DFT results

compound & symmetry & case & theory & remark & result \\
\hline
an isolated pair of neutral Cr and W atoms & - & lowest electronic state found, relative to the separate atoms & scalar-relativistic LDA & not checked against measurements & interaction energy (0.3 Å apart) 9807.5 eV; interaction energy (0.35 Å apart) 6524.0 eV; interaction energy (0.4 Å apart) 4428.5 eV; interaction energy (0.45 Å apart) 3078.8 eV; interaction energy (0.5 Å apart) 2198.5 eV; interaction energy (0.6 Å apart) 1186.8 eV \\
Mo(HF)(NH) adsorbed on Mo/N-terminated β-Mo2N(001) & - & - & optB88-vdW//rev-vdW-DF2 & the same calculation in rev-vdW-DF2 missed its lab check; some starts fell apart, so it may be short-lived & formation energy (against Mo(s), HF(g), NH3(g) and H2(g)) 0.25 eV \\
N at the Σ9 (114)[1-10] symmetric tilt grain boundary in bcc Mo & - & one solute atom per 0.84 nm² & DFT (PBEsol) & the same calculation in r2SCAN missed its lab check & segregation energy from an interstitial site in bulk Mo (negative if bound) (most stable site) -2.26 eV \\
interstitial H in non-crystalline In2O3 & - & no. of sampled sites that can trap electrons: 28, Fermi level position: CBM & HISS & a learned potential made the glass & share of sites whose stable charge is +1 100 % \\
elementary step RuHCl(CO)3* + H* → RuCl(CO)3* + H2* on Ru(0001) & - & - & harmonic transition-state theory on rev-vdW-DF2 & this method missed its lab check on barriers; a ligand is bound by another atom than usual; only an estimate, as no saddle converged & log10 of the forward rate constant in s⁻¹ (200 °C, per site at unit coverages) 5.6; log10 of the forward rate constant in s⁻¹ (300 °C, per site at unit coverages) 7.3; log10 of the forward rate constant in s⁻¹ (400 °C, per site at unit coverages) 8.5 \\
amorphous indium gallium zinc oxide with an atomic ratio of In:Ga:Zn = 1:3:2 & - & Ga atom (neighbours O at 1.83, 1.85, 1.97 and 2.23 Å; H at 1.56 Å; nearest metal Zn at 3.02 Å; 1.56 Å from the defect) at an O vacancy holding two H (charge 0; as two H on metals; the missing O was bonded to 2 Ga and 1 Zn; nearest metals Ga at 1.9 Å, Ga at 2.0 Å, Zn at 2.2 Å, Ga at 3.1 Å and Ga at 3.2 Å) & HSE06 ΔSCF on r2SCAN geometries & not checked against measurements; a learned potential made the glass & core-level Ga 2p binding-energy shift (relative to its element's mean in the defect-free film) -0.42 eV \\
otherwise H-passivated 4H-SiC(11-20) & - & reaction C2H4(g) → C2H4* (addition to dangling bonds; one C atom bonds to the bare site) at a bare Si atom, H on an adjacent C, 1.07 nm² surface cell & rev-vdW-DF2//r2SCAN+rVV10 & not checked against measurements & reaction energy (from the separated reactants to the product) -0.85 eV \\
hydroxylated monoclinic HfO2(-111) surface with terminal and bridging OH densities of 2.3 and 2.3 nm⁻², respectively & - & reaction OH* + CF3COOH → O2CCF3* + H2O (surface group's replacement), 1.31 nm² supercell & HSE06-D3(BJ)//r2SCAN+rVV10 & not checked against measurements; a more strongly bound state lies off this path & adsorption energy before reaction (negative if bound) -0.82 eV \\
the aqueous cleavage of the As-O bond of As(OH)2-OAs(OH)2 (a cluster model of the native oxide of a III-V compound of As) by water & - & 3 further explicit waters, in pure water, associative path & ωB97M-V/C-PCM//B3LYP-D4 & this method missed its lab check; no saddle was found, so a constrained structure stands in for it; in ωB97M-V/SMD it lies below a neighboring minimum, so is no barrier from that side & Gibbs energy of the second transition state relative to the separated reactants (As-O breaks, 25 °C) 89.0 kJ/mol \\
tetragonal (P42/nmc) HfO2 with Si on 6.25% of the cation sites and uncompensated vacancies on 3.12% of the O sites & - & stress-free, one quasi-random Hf30Si2O62 cell & r2SCAN+rVV10 & the tetragonal cell is distorted, and is tetragonal only on average; the cell is held, and may deform if free & effective polar phonon frequency 149 cm-1 \\
Si–Mn pair (neutral atoms, isolated) & - & classical trajectories on the repulsive branch of the lowest potential curve found, Mn impinging on stationary Si, laboratory impact energy & scalar-relativistic r2SCAN & not checked against measurements & nuclear stopping cross section (at 296 eV) 392 eV Å²; nuclear stopping cross section (at 887 eV) 704 eV Å²; nuclear stopping cross section (at 2956 eV) 1100 eV Å²; nuclear stopping cross section (at 8868 eV) 1500 eV Å² \\
Si(100)-(2×1), with one Cl on each dimer atom & - & etch step (*Si)2(*SiCl)SiCl + CF2(g) → (*Si)(*SiCl)SiCl-CF2-*Si (CF2 inserting into the Si-Si back bond), 1.18 nm² cell & transition-state theory on HSE06-D3(BJ)//r2SCAN+rVV10 & r2SCAN+rVV10 missed its lab check on barriers & log10 of the rate of crossing the barrier in s⁻¹ (from the gas at 1 Torr, per free site, 25 °C) -8.6; log10 of the rate of crossing the barrier in s⁻¹ (from the gas at 1 Torr, per free site, 250 °C) -4.7; log10 of the rate of crossing the barrier in s⁻¹ (from the gas at 1 Torr, per free site, 600 °C) -2.4; log10 of the rate constant of crossing the barrier in s⁻¹ (from the adsorbed state, 25 °C) -0.2 \\
β-Si3N4(0001) (6.0 NH2/nm², 6.0 NH/nm²) & - & surface N atom (bonded to 2 Si, and to Hf of the adsorbate; 1.4 Å below the adsorbate-free surface's top heavy atom) beside the adsorbed product of the step Hf-N-H* + SiH2I2 → Hf-N-SiH2I* + HI (earlier: HfCl4 binds at N-H and loses Cl as HCl, then NH3 replaces the grafted group's Cl with NH2, releasing HCl (three times)), coverage = 0.67/nm2 & r2SCAN+rVV10 & the product may have lower forms & bond length N-Si 1.69 Å; bond length N-Hf (to the adsorbate) 2.16 Å \\
NaAlSi & P4/nmm, #129 & r2SCAN-optimized geometry & r2SCAN + Boltzmann transport with a constant mean free path & not checked against measurements & transverse orbital magnetoresistance Δρ/ρ (averaged over three axes, with field times mean free path at 100 T nm) 6.6 %; transverse orbital magnetoresistance Δρ/ρ (averaged over three axes, with field times mean free path at 1000 T nm) 160 %; longitudinal orbital magnetoresistance Δρ/ρ (averaged over three axes, with field times mean free path at 100 T nm) 1.8 %; longitudinal orbital magnetoresistance Δρ/ρ (averaged over three axes, with field times mean free path at 1000 T nm) 15 % \\
the aqueous conversion of [RuO(HO2)(O2)(OH)(H2O)] (trigonal bipyramidal, triplet, ligand bound by 2 O, protonated at O) to [RuO(HO2)2(OH)2] (trigonal bipyramidal, singlet, ligand bound by 2 O, protonated at O ×2) & - & balanced by liquid water; ligand, in any protonation state: peroxide & PBE0-D3(BJ)/SMD//B3LYP-D4 with no outer waters & not checked against measurements; a ligand is largely a radical, so the oxidation state is only formal & standard Gibbs energy change at 25 °C 15.1 kJ/mol \\
OH-terminated amorphous SiO2 (4.1 OH nm⁻²) & - & Mo(CO)6 adsorbed on a full inhibitor layer of trimethoxy(propyl)silane (bound by Si(nPr)(OMe)3 + H* → SiC5H13O2* + CH4O; 2.8 per nm²), surface cell area 1.45 nm² & transition-state theory on r2SCAN+rVV10 & not checked against measurements; one patch of a glass that a learned potential made; the slab has a lower form; with estimated vibrations & Arrhenius activation energy of molecular desorption (250 °C) 0.36 eV; log10 of the prefactor of molecular desorption in s⁻¹ (250 °C) 16.4; log10 of the rate constant of molecular desorption in s⁻¹ (150 °C) 12.1; log10 of the rate constant of molecular desorption in s⁻¹ (250 °C) 13.0 \\